Simulation summary

At the r2SCAN + T-matrix and Boltzmann transport level, the As_C defect in zincblende silicon carbide (charge +1, no free-carrier scattering) (remark: this method missed its lab check on dopants that give free carriers; the defect's scattering is probably a little low; may not be converged in the phonon mesh) shows a phononic thermal conductivity at 300 K with 1 × 10¹⁷ defects per cubic centimeter of 502 W m⁻¹ K⁻¹, a κ_lat(300 K) at a defect concentration of 1×10¹⁸ cm⁻³ of 483 W m⁻¹ K⁻¹, a lattice heat conductivity for 1 × 10¹⁹ defects per cubic centimeter at 300 K of 394 W m⁻¹ K⁻¹ and a κ_ph (T = 300 K, N_def = 1 × 10²⁰ cm⁻³) of 225 W m⁻¹ K⁻¹.